Simulation summary

PBEsol on rescaled r2SCAN geometries predicts that an unsupported nanowire of diameter 0.62 nm with its axis along [110], made of CoSi2 in Fm-3m (Co3Si6 per period, 9 atoms in total) (remark: functionals differ widely on its moments) has a largest local magnetic moment on any atom of 0.29 Bohr magnetons, an algebraically smallest magnetic moment on any atom (largest moment defined as positive) of 0.00 Bohr magnetons and a summed site magnetic moments Σm_i per 9-atom cell of 0.87 Bohr magnetons.

r2SCAN gives a free-standing (111) slab, 0.66 nm thick, of Rh in Fm-3m (thickness: 3 atomic layers, adsorbate: H (ordered, top side only), coverage: 8 atoms/nm²) (remark: magnetic here, unlike the bulk, perhaps spuriously; functionals differ widely on its moments) a largest local magnetic moment on any atom of 0.65 Bohr magnetons, an algebraically smallest magnetic moment on any atom (largest moment defined as positive) of 0.00 Bohr magnetons and a summed site magnetic moments Σm_i per 7-atom cell of 3.13 Bohr magnetons.

RPBE on rescaled r2SCAN geometries predicts that an unsupported nanowire of diameter 1.33 nm with its axis along [0001], made of WC in P-6m2 (W19C19 per period, 38 atoms in total) (remark: partly reconstructed from the ideal cut; functionals differ widely on its moments) has a largest local magnetic moment on any atom of 0.00 Bohr magnetons.

PBEsol on rescaled r2SCAN geometries predicts that an unsupported nanowire of diameter 1.84 nm with its axis along [100], made of RuAl in Pm-3m (Al30Ru30 per period, 60 atoms in total) (remark: functionals differ widely on its moments) has a largest local magnetic moment on any atom of 0.00 Bohr magnetons.

RPBE on rescaled r2SCAN geometries predicts that a free-standing (11-20) slab, 0.27 nm thick, of Ru in P63/mmc (2 monolayers) (remark: functionals differ widely on its moments) has a largest local magnetic moment on any atom of 0.19 Bohr magnetons and a summed site magnetic moments Σm_i per 4-atom cell of 0.76 Bohr magnetons.

PBEsol on rescaled r2SCAN geometries gives a free-standing 0.68 nm thick (110) film of Ir in Fm-3m (5 atomic layers, with 9.5 H atoms/nm² adsorbed in an ordered layer on the top face) (remark: functionals differ widely on its moments) a largest local magnetic moment on any atom of 0.00 Bohr magnetons.

PBEsol on rescaled r2SCAN geometries gives an unsupported nanowire of diameter 1.23 nm with its axis along [2-1-10], made of Os in P63/mmc (23-atom repeat unit) (remark: functionals differ widely on its moments; its moments gain little, and may vanish with more k-points) a largest local magnetic moment on any atom of 0.00 Bohr magnetons.

PBEsol on rescaled r2SCAN geometries gives an unsupported nanowire of diameter 0.43 nm with its axis along [100], made of CoSi in P213 (Co3Si3 per period, 6 atoms in total) (remark: partly reconstructed from the ideal cut; functionals differ widely on its moments) a largest local magnetic moment on any atom of 0.63 Bohr magnetons, an algebraically smallest magnetic moment on any atom (largest moment defined as positive) of -0.61 Bohr magnetons and a summed site magnetic moments Σm_i per 6-atom cell of 0.28 Bohr magnetons.

RPBE on rescaled r2SCAN geometries gives an unsupported nanowire of diameter 0.85 nm with its axis along [010], made of TiSi in Pnma (Ti7Si7 per period, 14 atoms in total) a largest local magnetic moment on any atom of 1.32 Bohr magnetons, an algebraically smallest magnetic moment on any atom (largest moment defined as positive) of -0.02 Bohr magnetons and a summed site magnetic moments Σm_i per 14-atom cell of 3.07 Bohr magnetons.

r2SCAN gives cleavage fracture on (111) planes in SiC in F-43m (cleaved between atomic layers 1.89 Å apart, one surface Si-terminated and the other C-terminated) a maximum local magnetic moment at a rigid opening of 1.4 Å of 0.29 Bohr magnetons, a maximum local magnetic moment at a rigid opening of 1.9 Å of 0.40 Bohr magnetons, a maximum local magnetic moment at a rigid opening of 2.6 Å of 0.44 Bohr magnetons and a maximum local magnetic moment at a rigid opening of 3.6 Å of 0.45 Bohr magnetons.

r2SCAN gives cleavage through a sheet of Ru on Cu sites in the (111) plane of Cu in Fm-3m (4.52 Ru per nm² or 1 per 4 primitive cells of the plane, neutral cell, cut between atomic planes 2.06 Å apart) a maximum local magnetic moment at a rigid opening of 0.65 Å of 0.89 Bohr magnetons, a maximum local magnetic moment at a rigid opening of 0.9 Å of 1.03 Bohr magnetons, a maximum local magnetic moment at a rigid opening of 1.4 Å of 1.12 Bohr magnetons, a maximum local magnetic moment at a rigid opening of 2.2 Å of 1.13 Bohr magnetons and a maximum local magnetic moment at large rigid separation of 1.10 Bohr magnetons.

r2SCAN on rescaled PBEsol geometries gives an unsupported nanowire of diameter 0.96 nm with its axis along [100], made of CoAl in Pm-3m (Al9Co9 per period, 18 atoms in total) a largest local magnetic moment on any atom of 1.65 Bohr magnetons, an algebraically smallest magnetic moment on any atom (largest moment defined as positive) of -1.20 Bohr magnetons and a summed site magnetic moments Σm_i per 18-atom cell of 2.24 Bohr magnetons.

PBEsol on rescaled r2SCAN geometries gives an unsupported nanowire of diameter 0.61 nm with its axis along [110], made of Al3Ti in I4/mmm (D022 structure, 10 atoms per repeat, as Al7Ti3) a largest local magnetic moment on any atom of 1.00 Bohr magnetons, an algebraically smallest magnetic moment on any atom (largest moment defined as positive) of 0.00 Bohr magnetons and a summed site magnetic moments Σm_i per 10-atom cell of 2.43 Bohr magnetons.

PBEsol predicts that a free-standing (0001) slab, 0.2 nm thick, of Co in P63/mmc (1 ML thick) has a largest local magnetic moment on any atom of 1.92 Bohr magnetons and a summed site magnetic moments Σm_i per 1-atom cell of 1.92 Bohr magnetons.

r2SCAN gives an unsupported nanowire of diameter 0.44 nm with its axis along [001], made of WSi2 in I4/mmm (W3Si6 per period, 9 atoms in total) (remark: partly reconstructed from the ideal cut; magnetic here, unlike the bulk, perhaps spuriously; another spin state competes) a largest local magnetic moment on any atom of 0.57 Bohr magnetons, an algebraically smallest magnetic moment on any atom (largest moment defined as positive) of -0.02 Bohr magnetons and a summed site magnetic moments Σm_i per 9-atom cell of 0.92 Bohr magnetons.

PBEsol on rescaled r2SCAN geometries predicts that a free-standing (110) slab, 0.21 nm thick, of IrAl in Pm-3m (1 ML thick) has a largest local magnetic moment on any atom of 0.34 Bohr magnetons, an algebraically smallest magnetic moment on any atom (largest moment defined as positive) of 0.00 Bohr magnetons and a summed site magnetic moments Σm_i per 2-atom cell of 0.34 Bohr magnetons.

r2SCAN gives an unsupported nanowire of diameter 0.44 nm with its axis along [100], made of NbAs in I41md (NbAs2 per period, 3 atoms in total) (remark: magnetic here, unlike the bulk, perhaps spuriously) a largest local magnetic moment on any atom of 0.94 Bohr magnetons, an algebraically smallest magnetic moment on any atom (largest moment defined as positive) of -0.09 Bohr magnetons and a summed site magnetic moments Σm_i per 3-atom cell of 0.76 Bohr magnetons.

RPBE on rescaled r2SCAN geometries predicts that an unsupported nanowire of diameter 0.48 nm with its axis along [100], made of RhAl in Pm-3m (Al2Rh2 per period, 4 atoms in total) has a largest local magnetic moment on any atom of 0.34 Bohr magnetons, an algebraically smallest magnetic moment on any atom (largest moment defined as positive) of 0.00 Bohr magnetons and a summed site magnetic moments Σm_i per 4-atom cell of 0.68 Bohr magnetons.

PBEsol on rescaled r2SCAN geometries predicts that an unsupported nanowire of diameter 0.47 nm with its axis along [110], made of MoSi2 in I4/mmm (Mo2Si4 per period, 6 atoms in total) (remark: partly reconstructed from the ideal cut; functionals differ widely on its moments; its moments gain little, and may vanish with more k-points) has a largest local magnetic moment on any atom of 0.00 Bohr magnetons.

RPBE on rescaled PBEsol geometries predicts that an unsupported nanowire of diameter 0.64 nm with its axis along [110], made of Pt in Fm-3m (6-atom repeat unit) has a largest local magnetic moment on any atom of 0.46 Bohr magnetons, an algebraically smallest magnetic moment on any atom (largest moment defined as positive) of 0.40 Bohr magnetons and a summed site magnetic moments Σm_i per 6-atom cell of 2.64 Bohr magnetons.

r2SCAN gives a free-standing (111) slab, 0.37 nm thick, of TiN in Fm-3m (3 atomic planes, top and bottom surfaces terminated by titanium) (remark: magnetic here, unlike the bulk, perhaps spuriously) a largest local magnetic moment on any atom of 0.53 Bohr magnetons, an algebraically smallest magnetic moment on any atom (largest moment defined as positive) of -0.53 Bohr magnetons and a summed site magnetic moments Σm_i per 3-atom cell of 0.00 Bohr magnetons.